Computed values

Calculations on ordered CrS1.5Se0.5 in P3m1, no. 156 (under 6 GPa) with rVV10 (remark: without LO-TO splitting) yield a highest phonon wavenumber at q = 0 (without LO–TO splitting) of 491 cm-1.
With hybrid DFT (HSE06), we obtain for RbKZnSn in P21/m, no. 11 an average volume per atom of 38.3 Å³/atom.
Calculations on K2CdGeSe4 in I-4 with rMS-RPBEl yield a hole effective mass mh* harmonically averaged over directions of 0.918 m_0.
Calculations on ordered Mg0.5Cd0.5Te in P-4m2, no. 115 (+1.5% (001) biaxial strain) with PET-MAD-S 1.6 (machine-learned potential) yield an isotropic average of the lattice thermal conductivity tensor at 300 K of 6.593 W/m·K, a lattice contribution to the thermal conductivity normal to the c axis at 300 K of 6.902 W/m·K, a lattice contribution to the c-axis thermal conductivity at 300 K of 5.976 W/m·K and a mean phonon thermal conductivity κph at 300 K, excluding phonon-isotope scattering of 6.769 W/m·K.
Calculations on Ca2Zr3O8 in C2/m, no. 12 with PBE0 yield a compression modulus of 121 GPa.
With RPA@r2SCAN, we obtain for V3Co2Ir in C2/m, no. 12 a ΔH_mix relative to VIr (P4/mmm) and VCo (P4/mmm) of -14.79 meV/atom.
Calculations on Rb3ClBr2 in P-3m1, no. 164 with MACE-MPA-0 (machine-learned potential) yield an isotropic shear modulus μ (Hill approximation) of 6.67 GPa, a Hill-averaged Young's modulus of 16.99 GPa, a C11 of 21.08 GPa, a C12 of 7.21 GPa, a C13 of 9.59 GPa and a C33 of 17.58 GPa.
Calculations on Rb2TiCl4Br2 in I4/mmm, no. 139 (+1.6% (001) biaxial strain) with SCAN0 yield a calculated minimum direct band gap of 4.058 eV.